Computed values

HSE06 gives a neutral Cu vacancy (site 1 of 2) in K2Cu3Se4O12 (P-1) (42-atom cell) (remark: doubtful) a theoretical widest gap near the Fermi level of 1.814 eV.
MS-B86bl predicts that YCuSi (Pmmm) has a density of states within about 0.4 eV of the Fermi level of 0.453 states/eV per atom.
PBEsol predicts that Y4SeS7 (#1) has a static dielectric constant of 12.3.
OFR2 predicts that silicon-site ruthenium (site 2 of 5) in 15R-carborundum (#160) (1-in-20 replacement) (remark: doubtful: it includes the strain energy of another functional's geometry) has a substitution energy of 3.85 eV.
PBEsol+U gives a neutral vacant magnesium site in NiMg2O3 (#164) (54-atom simulation cell) a net spin moment of the cell of 16 μB and a largest spin moment on one atom of 1.766 μB.
r2SCAN predicts that a neutral carbon interstitial in Y8Si3Te4Se (#166) (32-atom supercell, elemental reference states) has a formation energy of 1.88 eV.
PBEsol predicts that Sn2AgAuCo(11-20) surface (#156) (6.5 Å thick layer) (remark: doubtful) has a density of states within about 0.2 eV of the Fermi level of 0.557 states/eV per atom, a spin polarisation near the Fermi level of -4.02 % and a largest spin moment on one atom of 0.515 μB.
PBEsol gives lanthanum-site gadolinium in LaBaO (#129) (1-in-8 replacement) a substitution energy of -0.25 eV.